LaBiS (P4/nmm, no. 129), -1.6% biaxial strain in the (001) plane by PET-OMat-S (machine-learned potential) → total energy per atom referenced to zero strain 8.283 meV atom⁻¹, average of the two in-plane principal stresses (tension taken as positive) -3.021 GPa